DFT results

We ran CAM-B3LYP on Cs3 F1 O4 Se1 (I4/mcm, No. 140) and found that its calculated band gap is 9.3 eV. We ran DFT-HSE06 on As4 Ba3 Cu2 Mg2 (P-3m1, No. 164) (uniaxial strain ε = +2% along [11-20]) and found that its calculated band gap is 0.9 eV. When Co1 Ni5 O8 (F-43m, No. 216) (+2% biaxial strain in (111), no Poisson relaxation) is calculated with DFT-HSE06 (remark: doubtful), the calculated band gap is 0.0 eV. We ran DFT-PBEsol on K2CuC2O6 (Fdd2) (at 6 GPa) and found that its calculated band gap is 0.8 eV.